Simulation summary

Q: What does r²SCAN+U give for monoclinic HfO4V (P2/c) (temperature: 300)?
A: The relative weight of four-phonon processes in the scattering of heat-conducting phonons at 300 K (r2SCAN+U Boltzmann transport) is 3.6 % and the MFP above which phonons contribute half of κL at 300 K from the Boltzmann transport equation with r²SCAN+U is 43.4 nm.